First-principles data

DFT-r2SCAN run on hexagonal Pd₂SbTe in P-6m2 finished: bulk modulus = 109 GPa
DFT-r2SCAN run on tetragonal Ba₂AgSbO₆ in I4/m finished: bulk modulus = 113 GPa
DFT-r2SCAN run on orthorhombic magnesium palladium silicide (MgPd₂Si) in Cmcm finished: bulk modulus = 120 GPa
DFT-r2SCAN run on cubic ordered Ga₀.₈₇₅Al₀.₁₂₅As in F-43m finished: bulk modulus = 73 GPa
r2SCAN+rVV10 run on monoclinic tin oxide (Sn₅O₆) in P2₁/c finished: bulk modulus = 34 GPa
r2SCAN+rVV10 run on monoclinic Pd-Au-Bi compound PdAu₂Bi₄ in C2/m finished: bulk modulus = 78 GPa
DFT-r2SCAN run on tetragonal Zr-Ni-Rh compound ZrNi₂Rh in P4/mmm finished: bulk modulus = 196 GPa
r2SCAN+rVV10 run on monoclinic InSiS₃ in C2/m finished: bulk modulus = 34 GPa
DFT-r2SCAN run on orthorhombic Y-Sc-Zn compound Y₃ScZn in Cmcm finished: bulk modulus = 50 GPa
DFT-r2SCAN run on MoRh2 in Cmcm finished: bulk modulus = 293 GPa
DFT-r2SCAN run on cubic Ca-Mg-Au compound Ca₄MgAu in F-43m finished: bulk modulus = 29 GPa
DFT-r2SCAN run on tetragonal V-Mo-Ru compound VMoRu₂ in P4/mmm finished: bulk modulus = 280 GPa